First-principles data

scheelite zirconium germanate; r2SCAN+rVV10; r2SCAN+rVV10 work of adhesion Wad with Al(111) 1.63 J/m²; interface energy with Al(111) (r2SCAN+rVV10) 0.86 J/m²; wetting ratio with the aluminum (111) surface calculated using r2SCAN with the rVV10 van der Waals correction 0.741